Formula & Space group & Case & Theory & Result \\
\hline
HfRhPtMg & I-4m2 & - & DFT-PBEsol & frequency of the lowest Γ-point optical mode (negative values denote imaginary frequencies) 125.6 cm⁻¹; phonon contribution to the basal-plane electrical resistivity at 300 K 29.47 uOhm cm; phonon-limited electrical resistivity ρ_c at 300 K 3.881 uOhm cm; total EPC strength λ 0.172; electron MFP at 300 K 16.47 nm \\
AcO6ScTe & P312 & ε_[0001] = -2%, uniaxial & DFT-HSE06 & frequency of the lowest Γ-point optical mode (negative values denote imaginary frequencies) 93.68 cm⁻¹ \\
FrFeF6 & R-3m & - & B3LYP & frequency of the lowest Γ-point optical mode (negative values denote imaginary frequencies) 14.26 cm⁻¹ \\
AlIr2YZr & I-4m2 & ε_[001] = -1.2%, uniaxial & DFT-PBEsol & frequency of the lowest Γ-point optical mode (negative values denote imaginary frequencies) 87.36 cm⁻¹ \\
LaHI2 & R3m & - & r²SCAN+D3(BJ) & frequency of the lowest Γ-point optical mode (negative values denote imaginary frequencies) 71.68 cm⁻¹ \\
Cu2P2Zr & P-3m1 & - & PET-OMAD-S (machine-learned potential) & frequency of the lowest Γ-point optical mode (negative values denote imaginary frequencies) 101.0 cm⁻¹ \\
As3Ga7P3Sb & R3m & - & DFT-PBEsol & frequency of the lowest Γ-point optical mode (negative values denote imaginary frequencies) 33.23 cm⁻¹ \\
As2BaRh2 & I4/mmm & constrained to the BaRh2P2 lattice & HISS & frequency of the lowest Γ-point optical mode (negative values denote imaginary frequencies) 102.1 cm⁻¹ \\
AgScSe2 & P-42_1m & - & PET-OMat-S (machine-learned potential) & frequency of the lowest Γ-point optical mode (negative values denote imaginary frequencies) 46.98 cm⁻¹; mean phonon thermal conductivity κ_ph at a temperature of 300 K 1.322 W/mK; 300 K lattice thermal conductivity (LTC) transverse to the c axis 1.261 W/mK; lattice thermal conductivity parallel to c (300 K) 1.443 W/mK; direction-averaged lattice contribution to the thermal conductivity at 300 K with every element isotopically pure 1.325 W/mK \\
Nb2PtTa2 & Cm & ε_[010] = +1.2%, uniaxial & SevenNet-l3i5 (machine-learned potential) & frequency of the lowest Γ-point optical mode (negative values denote imaginary frequencies) 85.27 cm⁻¹ \\
Ba2Cu & I4/mmm & - & DFT-HSE06 & frequency of the lowest Γ-point optical mode (negative values denote imaginary frequencies) 47.83 cm⁻¹ \\
Ca2O4Sn & Pbam & - & DFT-r2SCAN & frequency of the lowest Γ-point optical mode (negative values denote imaginary frequencies) 107.2 cm⁻¹; mean clamped-ion dielectric constant 3.661; static refractive index n(0) averaged over directions 1.913 \\
AgAlGa4Te8 & P-42m & - & DFT-HSE06 & frequency of the lowest Γ-point optical mode (negative values denote imaginary frequencies) 35.77 cm⁻¹ \\
Nb4GaGeC2 & P-6m2 & - & PET-OMat-S (machine-learned potential) & frequency of the lowest Γ-point optical mode (negative values denote imaginary frequencies) 88.09 cm⁻¹ \\
BiIMgS2 & C2/m & - & PET-OMat-S (machine-learned potential) & frequency of the lowest Γ-point optical mode (negative values denote imaginary frequencies) 26.08 cm⁻¹ \\
Ag4SrAs2 & R-3m & - & PET-OMat-S (machine-learned potential) & frequency of the lowest Γ-point optical mode (negative values denote imaginary frequencies) 44.90 cm⁻¹ \\